Calculated properties

With HSE06 hybrid DFT, we obtain for Zr$_{6}$GaSb (zirconium gallium antimonide) (space group Pm-3) (same cell size and shape as Ta$_{6}$GaSb) a density of states within about 0.2 eV of the Fermi level of 0.940 states/eV per atom.
Calculations on intermetallic RhCu$_{2}$In (space group P4/mmm) ([001] axis strained by +2.4%, remaining dimensions unchanged) with r2SCAN meta-GGA yield a density of states within about 0.2 eV of the Fermi level of 0.224 states/eV per atom, a mean Fermi velocity of 7.160 10⁵ m/s, an energy relative to the unstrained cell of 5.119 meV/atom and a uniaxial stress, positive in tension of 4.684 GPa.